Q: What does RPBE on r²SCAN geometries give for Nb impurity in Ni2Al3 (P-3m1, No. 164) (chemical potentials bounded by the elemental phases or spontaneous vacancy formation, competing compounds not considered) (remark: the same calculation in r2SCAN missed its lab check; this route is in doubt)?
A: The equilibrium activation energy of diffusion by Al vacancies, from its most stable site (Ni-rich) is 2.28 eV and the equilibrium activation energy of diffusion by Al vacancies, from its most stable site (Al-rich) is 3.27 eV.

Task: estimate the r²SCAN+rVV10 result for the band of the O-H stretch of hydrogen-bonded OH bonded to Si (one mode per cell) at the reacting site before the step Al-O-H* + Hf(NMe2)4 → Al-O-Hf(NMe2)3* + HNMe2 (earlier: AlMe3 monomer binds at O-H and loses Me as CH4, then H2O replaces the grafted group's Me with OH, releasing CH4 (twice)) on α-cristobalite SiO2(101) with 4.9 single silanols per nm² (1.6 nm² cell).
Answer: mean length of the stretching bonds 0.991 Å, Cartesian force constant between the bond's two atoms (along the bond) 36.9 eV/Å² and hydrogen-bond length from H to O 1.73 Å